{"compound": "CF2C(OH)CHC(CF3)OH adsorbed on Al/Cu-terminated η2-CuAl(001) (axes b < c < a)", "method": "RPBE//rev-vdW-DF2", "remark": "the same calculation in rev-vdW-DF2 missed its lab check on binding energies", "harmonic free energy of adsorption at 10 Pa and 200 °C [eV]": 0.71, "harmonic free energy of adsorption at 10 Pa and 300 °C [eV]": 1.04, "harmonic free energy of adsorption at 10 Pa and 400 °C [eV]": 1.36}
{"compound": "Si(110) with a full monolayer of atomic H in atop positions", "system": "ordered monolayer of the alkyne C10H18 (Si-H* + R-C≡CH → Si-CH=CHR*, R = octyl)", "method": "BEEF-vdW on rev-vdW-DF2 geometries", "remark": "this kind of calculation missed its lab check", "most favorable packing density by energy per molecule (3.19 or 4.79) [molecules/nm²]": 3.19}
{"compound": "non-crystalline Si₄O₅N₂", "system": "reaction Si-N + HCl → Si-Cl + H-N of one molecule with one Si-N bond, one representative 1.73 Å bond, attacked Si coordinated by 2 O and 2 N, leaving N by 3 Si at 107° and 129° to that bond", "method": "transition-state theory on r²SCAN+rVV10", "remark": "not checked against measurements; a learned potential made the glass; the attacked bond doesn't fully break; no tunnelling or back reaction", "log10 of the attempt frequency in s⁻¹ at 25 °C, including the zero-point energy factor": 12.2, "log₁₀ of the elementary-step rate constant in s⁻¹ once the molecule has reached the bond, at 400 °C": -1.8, "log10 of the reaction rate per bond in s⁻¹ at 400 °C, in equilibrium with the gas at 1 bar": -5.3, "log10 of the attempt frequency in s⁻¹ at 400 °C, including the zero-point energy factor": 11.9, "log₁₀ of the elementary-step rate constant in s⁻¹ once the molecule has reached the bond, at 900 °C": 4.0, "log10 of the reaction rate per bond in s⁻¹ at 900 °C, in equilibrium with the gas at 1 bar": -0.7}
{"compound": "GaN", "system": "pair made of manganese substituting for gallium and tin substituting for gallium (Mn_Ga–Sn_Ga), charge 0, spin 5/2, about C1 symmetry, nucleus: Ga with 4 N at 1.90 to 1.98 Å, 3.23 Å from the atom with the most spin, the higher in isotropic coupling's size of 2 such", "method": "DD-PBE0 on HSE06 geometries", "remark": "the isotropic part lacks core polarization", "Fermi contact term for ⁶⁹Ga [MHz]": 10.9, "anisotropic part (A∥ − a_iso)/2 of the ⁶⁹Ga hyperfine interaction [MHz]": 0.61}
{"compound": "hydroxylated α-Al₂O₃(0001) slab bearing 15.3 bridging OH per square nanometer of surface", "system": "band of the bend of OH bonded to two Al (the 2nd highest in wavenumber of 3 such; one mode per cell) at the reacting site before the step Ru(dmbd)(CO)3 → Ru(dmbd)(CO)2* + CO (dmbd = 2,3-dimethylbutadiene), cell area 1.4 nm²", "method": "r²SCAN+rVV10", "remark": "not checked against measurements; less sure, as it couples to atoms that were held", "out-of-plane IR intensity per cell [km/mol]": 0.0}
{"compound": "the aqueous oxidation of the Ge-Si bond of Ge(SiH3)(OH)F-SiH3 (a cluster model of SiGe) by H2O2", "system": "3 further explicit waters, etchant at 1 mol/L, multistep oxidation", "method": "LC-ωPBE-D3(BJ)/SMD//B3LYP-D4", "remark": "this method missed its lab check; in ωB97M-V/SMD it lies below a neighboring minimum, so is no barrier from that side", "free energy of the second transition state (Ge–Si bond breaking and 2 hydrogen transfers) with respect to the isolated reactants at 25 °C [kJ/mol]": 74.3}
{"compound": "Cl substituted at Sc sites of the Al₃Sc(111)/3C-SiC(111) coincidence interface, Si-terminated on the 3C-SiC side", "system": "solute occupying the most open Sc site, one per 1.16 nm², surface cells matched 4:13, rotated by 13.9°, SiC strained 4.1% and 4.1%", "method": "DFT-r2SCAN", "remark": "not checked against measurements; an idealized interface, with no sites tried inside the SiC; the solute relaxes over 1 Å off that site", "energy change on moving the solute from a substitutional site in bulk Al₃Sc to the segregation site [eV]": -1.55}
{"compound": "α-cristobalite SiO₂(101) with a single-silanol density of 4.9 nm⁻²", "system": "band of the Si-O stretch of OH bonded to Hf and Si (one mode per cell) at the reacting site after the step O-HfI3* + H2S → O-HfI2(SH)* + HI (earlier: HfI4 binds at O-H and loses I as HI), cell area 1.6 nm²", "method": "rev-vdW-DF2", "remark": "such values missed their lab check in r2SCAN+rVV10; the product may have lower forms", "wave number (harmonic) [cm-1]": 783}
{"compound": "Ge-H scission in the SiGe cluster model GeH₂(SiH₃)-H by HF in the presence of H₃O⁺ in water", "system": "1 M pre-complexed etchant, +3 explicit H2O, direct reaction, no adduct formed", "method": "r²SCAN-D4/SMD//B3LYP-D4", "remark": "this method missed its lab check; the change with temperature is unreliable; ωB97M-V's barriers for Ge and SiGe are far above those from measured etch rates", "log10 of the Eyring rate constant per bond (s⁻¹) at 80 °C and 1 M preassociated etchant": -6.5}
{"compound": "HfO2", "space_group": "Pca21", "system": "Mg on Hf's site, charge -1, spin 1/2, about C1 symmetry, nucleus: Hf with 7 O at 2.02 to 2.26 Å, 2.26 Å from the atom with the most spin", "method": "DFT-HSE06", "remark": "this charge is never the stable one; the electron may be partly the host's own; the isotropic part lacks core polarization", "Hf-177 isotropic HFCC [MHz]": -15.3, "dipolar ¹⁷⁷Hf hyperfine coupling constant T (A∥ = a_iso + 2T) [MHz]": -0.70}
{"compound": "4H-SiC", "space_group": "P63mc", "system": "vanadium (V, which isn't a vacancy) on Si's site next to interstitial C, 4H polytype, charge +1, spin 1, on the quasi-cubic site of Si, about C3v symmetry, nucleus: V with 5 C at 1.75 to 2.24 Å and 3 Si at 2.58 Å, part of the defect and with the most spin", "method": "DD-PBE0 on HSE06 geometries", "remark": "transition-metal guests' couplings missed their lab check; the ground state is unsure; the orbital term is left out, and may be large", "vanadium-51 axial hyperfine parameter b (with A∥ = a + 2b) [MHz]": 4.59}
{"compound": "amorphous Ga₂O₃ (a-Ga₂O₃)", "system": "O atom (bonded to 3 Ga at 1.83 to 2.01 Å) (the highest in coupling of 5 such), defect-free, melt-quenched sample 6", "method": "DFT-r2SCAN", "remark": "such values missed their lab check; a learned potential made the glass", "¹⁷O quadrupole coupling constant (C_Q) [MHz]": 6.32, "ηQ": 0.33}
{"compound": "B interstitial near the SiO₂/Si₃N₄ interface", "system": "1.1 Å into the amorphous Si3N4 from interface 2, bonded to 1 N + 2 O at charge +3, bonded to 1 N + 1 O + 1 Si at charge -1", "method": "DFT-HSE06", "remark": "one site in one model", "net spin magnetic moment in charge state +1 [μB]": 0.00, "nearest-neighbor distance of the B atom, to O, charge state +1 [angstrom]": 1.331, "q_IAO(B), charge state +1 [e]": 0.12}
{"compound": "bare (0001) facet of β-phase Si₃N₄", "system": "band of the Si-N stretch of N bonded to two C and Si (mixed with the symmetric N-C stretch of CH3 bonded to N; one mode per cell) at the reacting site after the step SiMe3(NMe2) → SiMe3* + NMe2*, cell area 1.5 nm²", "method": "rev-vdW-DF2", "remark": "such values missed their lab check in r2SCAN+rVV10; the product may have lower forms", "wave number (harmonic) [cm-1]": 697}
{"compound": "reaction Ru(acac)3* → Ru(acac)2* + acac* on Ru(0001) predosed with 5.7 CO per nm²", "system": "1.59 nm² cell, acac: acetylacetonate", "method": "rev-vdW-DF2", "remark": "this method missed its lab check on clean surfaces' barriers; the path may rise further; only an estimate, as no saddle converged", "activation energy from the adsorbed reactant [eV]": 0.76}
{"compound": "amorphous multicomponent oxide with In, Ga and Zn cations in a mole ratio of 2:1:1", "system": "O atom (bonded to 3 In at 2.01 to 2.18 Å), defect-free, melt-quenched sample 8", "method": "HSE06 on r²SCAN geometries", "remark": "such values missed their lab check; a learned potential made the glass", "¹⁷O quadrupole coupling constant (C_Q) [MHz]": 4.65}
{"compound": "NaCl-type GaN with 12.5% Zn and 12.5% Sn substitution on the cation sublattice", "system": "fully relaxed, single Ga₃₆Zn₆Sn₆N₄₈ SQS", "method": "r²SCAN+rVV10", "remark": "not checked against measurements", "cell length a [angstrom]": 4.278}
{"compound": "monoclinic ZrO2", "space_group": "P21/c", "system": "Ge on Zr's site next to Nb on Zr's site, charge 0, spin 1/2, about C1 symmetry", "method": "PBEsol on HSE06 geometries", "remark": "this charge is never the stable one", "total spin-up minus spin-down population of the Ge atoms [electrons]": 0.42, "total spin-up minus spin-down population of the Nb atoms [electrons]": 0.02, "total spin-up minus spin-down population of the O atoms [electrons]": 0.49, "total spin-up minus spin-down population of the Zr atoms [electrons]": 0.07}
{"compound": "orthorhombic IrSi", "space_group": "Pnma, #62", "system": "palladium diffusion via vacancies, at an Ir lattice site with a paired Ir vacancy, cell axes ordered b < a < c, rich limits bounded by the pure elements or by spontaneously forming vacancies, no competing compounds included", "method": "PBEsol on r²SCAN geometries", "remark": "the same calculation in r2SCAN missed its lab check; an upper bound; diffusion in real samples may be far faster", "activation energy for diffusion including vacancy formation in the iridium-rich limit [eV]": 4.85, "activation energy for diffusion including vacancy formation in the silicon-rich limit [eV]": 3.40}
{"compound": "the reaction Ru(acac)(CO)2* → Ru(CO)2* + acac* on Al/Ru-terminated RuAl(110)", "system": "acac: acetylacetonate", "method": "harmonic transition-state theory on optB88-vdW//rev-vdW-DF2", "remark": "the same calculation in rev-vdW-DF2 missed its lab check on barriers; DFT didn't follow the whole path", "log10 of the forward rate constant in s⁻¹ at 200 °C": 3.1, "log10 of the forward rate constant in s⁻¹ at 300 °C": 4.7, "log10 of the forward rate constant in s⁻¹ at 400 °C": 5.9, "log10 of the reverse rate constant in s⁻¹ at 300 °C, per site at unit coverages": 4.7}
{"compound": "interstitial hydrogen close to the interface of Al₂O₃ with the (0001) face of 4H-SiC", "system": "0.4 Å past interface 2 into amorphous Al₂O₃ on the 4H-SiC(000-1) C face, bonds to 1 C when charged +1, to 1 C when charged -1", "method": "DFT-r2SCAN", "remark": "one site in one model; includes a wider rearrangement of the stack; the H stays a proton, with its electrons on the stack's own atoms; the same calculation in HSE06 missed its lab check", "effective correlation energy U_eff at charge state 0 [eV]": -3.57}
{"compound": "displacement of one H₂O from [Co(H₂O)₆]²⁺(aq) by C₈H₄O₄²⁻(aq) to form [Co(C₈H₄O₄)(H₂O)₅](aq)", "system": "ligand, in any protonation state: phthalate", "method": "PBE0-D3(BJ)/SMD//B3LYP-D4 with no outer waters", "remark": "the same calculation in ωB97M-V/SMD missed its lab check; the method's mean absolute error on like measurements is 10.0 log units", "lg K for complex formation at 25 °C": 12.4}
{"compound": "dissociation of adsorbed Ir(CH₂CHCH₂)₃ into adsorbed Ir(CH₂CHCH₂)₂(CH₂CHCH) and H on CH₂CHCH₂-precovered Ir(111) (3.1 CH₂CHCH₂ per nm²)", "system": "surface cell area 1.61 nm²", "method": "RPBE//rev-vdW-DF2", "remark": "the barrier may be far too high, as the path may not begin at the reactant's lowest pose; the clean surface was searched harder than the layer; it binds differently on the clean surface", "ΔΔE_TS (covered − clean, each vs. gas phase) [eV]": 1.37}
{"compound": "zinc-blende GaAs", "space_group": "F-43m", "system": "interstitial Pt, net spin 1 μB at charge +1 and 0 μB at charge 0", "method": "HISS", "remark": "such values missed their lab check", "vertical emission energy for radiative capture of an electron by the defect in charge state +1 [eV]": 0.99, "E_opt (vertical), electron photoionization to the conduction band from charge 0 [eV]": 1.60, "classical (Franck-Condon) emission energy for radiative hole capture at charge 0 [eV]": 0.12, "vertical excitation energy from the VBM to the defect level, initial charge state +1 [eV]": 0.73}
{"compound": "cubic AlNi", "space_group": "Pm-3m, #221", "system": "random substitution of aluminum by silicon, 6.1 defects per 100 lattice sites, i.e. 12% of the Al sublattice", "method": "DFT-PBEsol", "crystal density [g/cc]": 6.15, "volume change relative to the perfect crystal with the same number of lattice sites (uncertainty at least 0.5 percentage points) [%]": -0.8}
{"compound": "reaction CH3OH* → CH3* + OH* on Rh(111) precovered with 1.3 hfac per nm²", "system": "1.57 nm² cell, hfac: hexafluoroacetylacetonate", "method": "optB88-vdW//rev-vdW-DF2", "remark": "the same calculation in rev-vdW-DF2 missed its lab check on clean surfaces' barriers; the barrier may be too high, as the path starts above the reactants' lowest state; the clean surface's cell may differ in width", "ΔΔE_TS (covered − clean, each vs. gas phase) [eV]": -0.20}
{"compound": "one Br atom on free-standing monolayer 1H-WSe2 with two Se vacancies, one in each face and as close as they can be", "method": "rev-vdW-DF2 on r²SCAN+rVV10 geometries", "remark": "r2SCAN+rVV10 missed the one such barrier measured; bonds of the sheet break open; new bonds form within the sheet; an electronic state is unsure; the atom probably desorbs more easily than it passes; partly strain, at r2SCAN+rVV10's lattice constant", "activation energy for crossing the sheet from the site where it lands [eV]": 3.10}
{"compound": "W(110) with a 0.5 ML p(2×1) O overlayer in threefold hollow sites", "system": "reaction AlMe3 → AlMe2* + Me* (dissociative adsorption), 1.13 nm² surface cell", "method": "rev-vdW-DF2//r²SCAN+rVV10", "remark": "not checked against measurements; a more strongly bound state lies off this path", "ΔE_ads before reaction (negative if bound) [eV]": -0.90}
{"compound": "aqueous Ge(OH)₃-Cl + H₃PO₄ reaction (Ge-Cl cleavage)", "system": "microsolvated by 3 extra waters, 1 mol/L etchant, associative route", "method": "ωB97M-V/C-PCM//B3LYP-D4", "remark": "this method missed its lab check; the change with temperature is unreliable", "log10 of the per-bond transition state theory rate in s⁻¹ at 80 °C in 1 M etchant": 6.2}
{"compound": "cubic Ni", "space_group": "Fm-3m, #225", "system": "iodine at an interstitial site (Iᵢ), ferromagnetic, I takes a site of Ni and pushes that atom out, under 1 bar each of HI and H2, if no compound forms", "method": "r²SCAN on rescaled RPBE geometries", "remark": "not checked against measurements; the lowest interstitial has a host atom off its site, which may take a high barrier to reach; in the undisturbed crystal it would dissolve less, bind to vacancies more strongly and perhaps move faster; the small cell strains the interstitial, raising its energy; this functional tends to overestimate metals' moments", "base-10 logarithm of the solid solubility of iodine at 100 °C in atoms per matrix atom": -110.1, "base-10 logarithm of the solid solubility of iodine at 400 °C in atoms per matrix atom": -62.6, "base-10 logarithm of the solid solubility of iodine at 800 °C in atoms per matrix atom": -40.5}
{"compound": "ordered Hf₀.₅Zr₀.₅O₂", "space_group": "Pc, #7", "system": "pair made of gallium substituting for hafnium and yttrium substituting for hafnium (Ga_Hf–Y_Hf), polar orthorhombic phase, Hf and Zr in alternate (001) planes, charge -1, spin 1/2, about C1 symmetry, nucleus: Zr with 7 O at 2.02 to 2.27 Å, 2.27 Å from the atom with the most spin", "method": "DFT-HSE06", "remark": "a lower, rearranged state exists; the isotropic part is numerically unsure by about 3 MHz; the isotropic part lacks core polarization", "⁹¹Zr Fermi contact term A_iso [MHz]": 6.39}
{"compound": "GaAl7N8", "space_group": "Cm", "system": "vanadium (V, which isn't a vacancy) on Al's site, an ordered alloy, on the 4b site with 4 N neighbours at a mean 1.89 Å, with the pure elements as reservoirs", "method": "r²SCAN with HSE06 band edges", "remark": "not checked against measurements", "midgap formation energy [eV]": 2.07, "stable charge state q at midgap EF [e]": 0.00}